Computed values

- Co2NiCu (Imm2, no. 44): DFT-PBEsol volume 10.6 Å^3/atom
- Ta5Al2C3 (R-3m), at 8 GPa: DFT-r2SCAN volume 13.2 Å^3/atom